First-principles data

- Pb2ZnSnSe2Te2 (P-1): SOGGA (remark: doubtful: it includes the strain energy of another functional's geometry) enthalpy of mixing ΔH_mix from the P2/m end members PbSnSeTe and PbZnSeTe 23.42 meV atom⁻¹